{"compound": "ScCo2Si2", "space_group": "I4/mmm", "method": "r2SCAN meta-GGA", "calculated band gap [eV]": 0.00}
{"compound": "orthorhombic CsAgCl2", "method": "DD-r²SCANH with spin-orbit coupling", "calculated band gap [eV]": 5.38, "observed": "optical gap 4.38 eV (powder, indirect, microcrystals grown with NaCl additive (Na/Ag = 0.5), Tauc plot)"}
{"compound": "orthorhombic NdTe2Se", "space_group": "Cmcm", "method": "optB86b-vdW", "remark": "4f levels left out", "calculated band gap [eV]": 0.00}
{"compound": "RhO(OH)", "space_group": "Pmn21", "method": "HSE06 hybrid DFT", "calculated band gap [eV]": 2.78}
{"compound": "orthorhombic Mg3PN", "space_group": "Imma", "method": "HSE06 hybrid DFT", "calculated band gap [eV]": 2.44}
{"compound": "beta-gallium oxide", "space_group": "C2/m", "method": "r2SCAN meta-GGA", "calculated band gap [eV]": 3.02, "observed": "band gap 4.9 eV (monoclinic)"}
{"compound": "trigonal YCu3P2", "space_group": "P-3m1", "method": "HSE06 hybrid DFT", "calculated band gap [eV]": 0.00}
{"compound": "hexagonal molybdenum disulfide", "space_group": "P63/mmc", "method": "HSE06+D3", "calculated band gap [eV]": 1.23}